{"formula": "Na2I3BrF2", "sg": "I4mm, no. 107", "xc": "PBEsol", "remark": "doubtful", "mean electronic relative permittivity": 3.803, "long-wavelength refractive index (mean over directions)": 1.950}
{"formula": "ordered Sc2Mg0.5Zn0.5Ga", "sg": "P4/mmm, no. 123", "xc": "PBEsol", "volume [Å³ per atom]": 19}
{"formula": "GaAl6P4As3", "sg": "R3m, no. 160", "case": "(0001) plane strained biaxially by +0.8%", "xc": "PBEsol", "hole mass (harmonic mean over directions) [m_e]": 0.284, "energy relative to the unstrained cell [meV/atom]": 1.447, "mean in-plane stress, positive in tension [GPa]": 1.369}
{"formula": "ordered Hf0.5Zr0.5Ga", "sg": "P21/c, no. 14", "xc": "PET-MAD-S 1.6 (machine-learned potential)", "bulk modulus [GPa]": 114}